DFT results

Within PET-MAD-S 1.6 (machine-learned potential), LiRa2ReO6 (lithium radium rhenium oxide) in Fm-3m, No. 225 is found to have a lowest optical phonon at the zone centre (negative if imaginary) of 110.4 cm⁻¹.